DFT results

At the r²SCAN on r²SCAN+rVV10 geometries level, the reaction Si-N + H2S → Si-SH + H-N of one molecule with one Si-N bond in amorphous SiOCN with 11% H (modelled as Si40O40N18C10H14) (at one 1.74 Å bond picked as typical, with the attacked Si bonded to 3 O and 1 N, and the leaving N to 1 H and 2 Si at angles of 107° and 139° to the bond) (remark: barely checked against measurements; the glass is a bond-switching model; probably about 0.2 eV too low, to judge by coupled cluster on molecules; the attacked bond doesn't fully break) shows a transition-state energy relative to the gas-phase molecule and pristine glass of 2.55 eV and an energy barrier relative to the most stable pre-reaction complex at the bond of 2.65 eV.

According to r²SCAN on r²SCAN+rVV10 geometries, the reaction Si-C + CH3OH → Si-OCH3 + H-C of one molecule with one Si-C bond in OSG (SiCOH) with a Si-CH₂-Si to Si-O-Si ratio of 1:3 (Si₃₂C₁₆O₄₈H₃₂ cell) (one representative site, d(Si–C) = 1.88 Å, attacked Si bound to 2 O + 2 C, leaving C to 2 H + 2 Si, ∠Si–C–X = 107°, 108°, 118°) (remark: barely checked against measurements; the glass is a bond-switching model; probably about 0.2 eV too low, to judge by coupled cluster on molecules) has a transition-state energy relative to the gas-phase molecule and pristine glass of 2.20 eV and an energy barrier relative to the most stable pre-reaction complex at the bond of 2.49 eV.

According to PBE0-D3(BJ) on r²SCAN+rVV10 geometries, the reaction B-N + H2S → B-SH + H-N of one molecule with one B-N bond in amorphous BN with sp² bonding (attack on B bonded to 3 N, cleaving one typical 1.46 Å bond to N that links 3 B, at 121° and 129° to that bond) (remark: barely checked against measurements; the glass is a bond-switching model; probably about 0.2 eV too low, to judge by coupled cluster on molecules) has a transition-state energy relative to the gas-phase molecule and pristine glass of 1.20 eV and an energy barrier relative to the most stable pre-reaction complex at the bond of 1.70 eV.

According to rev-vdW-DF2//r²SCAN+rVV10, the etch step (*Si)SiCl3 + Br(g) → *Si• + SiBrCl3(g) (Br• breaking the last Si-Si back bond; once the site has reacted with 2 Cl2) on Si(100)-(2×1):Cl with one Cl on each dimer atom (surface unit cell of 1.18 nm²) (remark: r2SCAN+rVV10 missed its lab check on barriers; a lower path may exist; includes the strain of a crowded layer; semilocal DFT tends to lower or remove radicals' barriers; without the halogen atom's spin-orbit coupling) has a transition-state energy vs. reactants at infinite separation of 0.10 eV.

According to r²SCAN+rVV10, the reaction W-O + H2S → W-SH + H-O of one molecule with one W-O bond in WO₃ in the amorphous state (one scissile bond of 1.94 Å selected for a low-lying transition state, with 5 O around the target W and 2 W around the leaving O, whose other bond is at 105° to it) (remark: barely checked against measurements; a learned potential made the glass; other bonds change too; its cells are open ones, with large voids; probably about 0.2 eV too low, to judge by coupled cluster on molecules; the search is unsure in glasses with a metal; the attacked bond doesn't fully break; counted from a lower form of the glass) has a transition-state energy relative to the gas-phase molecule and pristine glass of -0.22 eV.

At the r²SCAN on r²SCAN+rVV10 geometries level, the reaction Si-N + HCl → Si-Cl + H-N of one molecule with one Si-N bond in Si₂N₂O in the amorphous state (cleavage of one 1.72 Å bond selected for a low-lying TS, attacked Si coordinated to 1 O and 3 N, departing N to 3 Si at 87° and 122° relative to the cleaved bond) (remark: barely checked against measurements; a learned potential made the glass; probably about 0.2 eV too low, to judge by coupled cluster on molecules; the highest of 2 saddles; the attacked bond doesn't fully break) shows a transition-state energy relative to the gas-phase molecule and pristine glass of 0.75 eV and an energy barrier relative to the most stable pre-reaction complex at the bond of 0.11 eV.

According to PBE0-D3(BJ) on r²SCAN+rVV10 geometries, the reaction As-As + HF → As-F + H-As of one molecule with one As-As bond in As₂Se₃ in the amorphous state (at one 2.57 Å bond picked for a low product, with the attacked As bonded to 2 Se and 1 As, and the leaving As to 2 Se and 1 As at angles of 97° and 98° to the bond) (remark: barely checked against measurements; a learned potential made the glass; other bonds change too; probably about 0.2 eV too low, to judge by coupled cluster on molecules; a higher saddle may lie on the way) has a transition-state energy relative to the gas-phase molecule and pristine glass of 1.61 eV and an energy barrier relative to the most stable pre-reaction complex at the bond of 1.88 eV.

At the r²SCAN on r²SCAN+rVV10 geometries level, the reaction Si-O + HCl → Si-Cl + H-O of one molecule with one Si-O bond in amorphous SiOₓ with x = 1.75 (modelled as Si40O70) (at one 1.65 Å bond picked for a low transition state, with the attacked Si bonded to 3 O and 1 Si, and the leaving O to 2 Si at an angle of 146° to the bond) (remark: barely checked against measurements; the glass is a bond-switching model; probably about 0.2 eV too low, to judge by coupled cluster on molecules) shows a transition-state energy relative to the gas-phase molecule and pristine glass of 1.10 eV and an energy barrier relative to the most stable pre-reaction complex at the bond of 1.32 eV.

At the r²SCAN+rVV10 level, the reaction Si-H + NH3 → Si-NH2 + H2 of one molecule with one Si-H bond in a-Si:H supercell of composition H₁₂Si₁₀₈ (hydrogen atomic fraction 10%) (one 1.5 Å Si–H bond picked for a low transition state, attacked Si bonded to H at 1.50 Å and Si at 2.35, 2.36 and 2.38 Å, leaving H bonded to 1 Si) (remark: barely checked against measurements; a learned potential made the glass; other bonds change too; some cells of the glass have a lower form; probably about 0.2 eV too low, to judge by coupled cluster on molecules; the highest of 2 saddles) shows a transition-state energy relative to the gas-phase molecule and pristine glass of 0.80 eV.

At the PBE0-D3(BJ) on r²SCAN+rVV10 geometries level, the reaction Si-H + HBr → Si-Br + H2 of one molecule with one Si-H bond in a-SiC:H with 42 at.% H (modeled as Si₄₀C₄₄H₆₀) (for one typical Si–H bond of length 1.48 Å, with Si bound to 1 H and 3 C and the departing H bound to 1 Si) (remark: barely checked against measurements; the glass is a bond-switching model; probably about 0.2 eV too low, to judge by coupled cluster on molecules) shows a transition-state energy relative to the gas-phase molecule and pristine glass of 1.56 eV and an energy barrier relative to the most stable pre-reaction complex at the bond of 1.18 eV.

At the r²SCAN on r²SCAN+rVV10 geometries level, the reaction Si-CH3 + HBr → Si-Br + CH4 of one molecule with one Si-CH3 bond in p-OSG (SiCOH) with 2 CH3 per 3 Si (cell composition Si₂₇C₁₈O₄₅H₅₄) (one representative site, d(Si–C) = 1.84 Å, attacked Si bound to 3 O + 1 C, leaving C to 3 H + 1 Si, ∠Si–C–X = 110°, 111°, 112°) (remark: barely checked against measurements; the glass is a bond-switching model; probably about 0.2 eV too low, to judge by coupled cluster on molecules) shows a transition-state energy relative to the gas-phase molecule and pristine glass of 1.71 eV and an energy barrier relative to the most stable pre-reaction complex at the bond of 1.92 eV.

At the PBE0-D3(BJ) on r²SCAN+rVV10 geometries level, the reaction Ge-S + H2S → Ge-SH + H-S of one molecule with one Ge-S bond in GeS₂ in the amorphous state (lowest among the bonds of this kind examined) (remark: barely checked against measurements; a learned potential made the glass; probably about 0.2 eV too low, to judge by coupled cluster on molecules; the attacked bond doesn't fully break) shows a transition-state energy relative to the gas-phase molecule and pristine glass of -0.35 eV.